At the transition-state theory on r²SCAN+rVV10 level, the etch step (*Ge)SiH2(OH) + HCl(g) → *GeH + SiH2Cl(OH)(g) (HCl breaking the last Si-Ge back bond) on H-terminated Ge(111) (one H per surface Ge atom) (1.25 nm² slab model) (remark: this method missed its lab check on barriers) shows a log10 reaction rate (s⁻¹ per free site, from gas, 1 Torr, 25 °C) of -14.0, a log10 reaction rate (s⁻¹ per free site, from gas, 1 Torr, 250 °C) of -7.0, a log10 reaction rate (s⁻¹ per free site, from gas, 1 Torr, 600 °C) of -3.1, a decadic logarithm of the barrier-crossing rate constant in s⁻¹ from the adsorbed state at 25 °C of -8.6, a decadic logarithm of the barrier-crossing rate constant in s⁻¹ from the adsorbed state at 250 °C of 0.3 and a decadic logarithm of the barrier-crossing rate constant in s⁻¹ from the adsorbed state at 600 °C of 5.0.